Computed values

## Tm$_7$Ta$_8$VC$_{16}$ (No. 2)
PBEsol results
bulk modulus B$_0$: 241 GPa

## AgHg$_2$GaS$_4$ (No. 82)
r2SCAN results
magnetic moment per atom: 0.00 Bohr magnetons per atom

## CaLaFeMoO$_6$ (No. 7)
r2SCAN+U results
bulk modulus B$_0$: 179 GPa

## Nd$_5$Ni$_2$Bi (No. 140), (100) slab
r2SCAN results
surface formation energy: 0.82 J/m²

## In$_{24}$CrAs$_7$Te$_{24}$ (No. 8)
r2SCAN+rVV10 results
average volume per atom: 33.1 Å3/atom

## LiSbSe$_2$ (No. 15), neutral Se-site vacancy (V$_\text{Se}$), Se-rich
r2SCAN+rVV10 results
E$_f$: 1.47 eV

## CuIn$_5$Te$_8$ (No. 5), gap: HSE06, wavelength: 589, thickness: 500
r2SCAN results
calculated Kane energy at the minimum direct band gap: 0.73 eV

## GaSn$_2$Bi (No. 122)
r2SCAN results
shear modulus G: 21 GPa
E-modulus: 55 GPa